Simulation summary

r2SCAN run on ZrTaC in P3m1 finished: interband ε2 (3 eV) = 13, interband ε2 (5 eV) = 10
r2SCAN run on Ag1 Ca4 in #15 finished: electrons per atom (filled shells, Ag 4d) = 9.9, band centre from the Fermi level (filled shells, Ag 4d) = -5.12 eV